{"formula": "ordered Ti2Ta0.5Nb0.5", "sg": "P-1", "xc": "r²SCAN", "net magnetization [μ_B/atom]": 0.0}
{"formula": "Al2GaRh3", "sg": "P4/mmm", "xc": "r²SCAN", "CIELAB lightness L*": 71, "a* (CIELAB colour)": 3, "CIELAB b*": -1, "CIELAB chroma C*": 4}
{"formula": "In5IrBa", "sg": "P4/mmm", "xc": "r²SCAN", "electric field gradient V_zz at Ba [×10²¹ V/m²]": 2.32, "asymmetry parameter of the electric field gradient at Ba": 0.00, "Ba quadrupolar coupling constant C_Q (absolute value) [MHz]": 13.2, "max. NQR freq. (Ba) [MHz]": 6.62}
{"formula": "Pd12PtCu6", "sg": "R-3", "xc": "r²SCAN", "electric field gradient V_zz at Cu [×10²¹ V/m²]": 0.63, "asymmetry parameter of the electric field gradient at Cu": 0.54, "Cu quadrupolar coupling constant C_Q (absolute value) [MHz]": 3.34, "max. NQR freq. (Cu) [MHz]": 1.75}
{"formula": "AlPd2Ca8", "sg": "C2/m", "xc": "r²SCAN", "unscreened plasma energy of the conduction electrons [eV]": 2.52, "smallest principal Drude plasma energy ħω_p [eV]": 2.37, "lowest plasmon frequency [eV]": 9.31, "negative of the ratio of the real to the imaginary part of the permittivity at 633 nm": 0.97, "percentage of solar radiation absorbed by an opaque slab [%]": 36, "light transmittance τ_v of a 10 nm layer [%]": 46}
{"formula": "SrSiS3", "sg": "P21/c", "xc": "r2SCAN+rVV10", "calculated band-gap energy [eV]": 3.5}
{"formula": "Y2RuIrZn", "sg": "Imm2", "xc": "r²SCAN", "PDOS(E_F) of yttrium 4d orbitals per eV per atom of Y": 0.39, "PDOS(E_F) of ruthenium 4d orbitals per eV per atom of Ru": 0.94, "PDOS(E_F) of iridium 5d orbitals per eV per atom of Ir": 0.54, "PDOS(E_F) of zinc 3d orbitals per eV per atom of Zn": 0.028}
{"formula": "GaPtF6", "sg": "P-1", "xc": "r²SCAN", "elastic stiffness constant C45 [GPa]": -2.5, "elastic stiffness constant C46 [GPa]": 14.2, "elastic stiffness constant C56 [GPa]": 25.9}